First-principles data

| Compound | Space group | System | Method | Remark | Result |
|---|---|---|---|---|---|
| cubic Cu3AsS4 | #215 | neutral S-site vacancy, 32-atom cell, chemical potentials of the pure elements | BEEF-vdW | doubtful: it includes the strain energy of another functional's geometry | formation energy 0.74 eV |
| tetragonal YCu6Ge2 | #123 | neutral B interstitial defect, 36-atom cell, chemical potentials of the pure elements | DFT-PBEsol | - | formation energy 1.36 eV |
| beta-Si3N4 | - | Li-on-Si substitution, 1 of 18 replaced | SevenNet-l3i5 (machine-learned potential) | - | ΔE_sub 6.78 eV |
| ScGaAlN3 | P63mc | neutral Al vacancy, 36-atom cell | DFT-r2SCAN | - | calculated maximum gap around the Fermi energy 1.901 eV; calculated E_LUMO − E_HOMO 0.022 eV |